When the Cs2Te3 (110) surface [Cmc21] (13.7 Å thick) is calculated with HSE06@PBE, the ionization potential (IP) is 4.43 eV.

When the SrHOBr (010) surface [C2/m] (10.6 Å thick) is calculated with HISS, the ionization potential (IP) is 7.33 eV.

When the ordered CdSe0.8Te0.2 (100) surface [I-4] (4.9 Å thick) is calculated with GAM, the ionization potential (IP) is 5.41 eV.

When the CaSn2S3 (110) surface [I4/mmm] (11.4 Å thick) is calculated with hybrid DFT (HSE06), the ionization potential (IP) is 4.64 eV.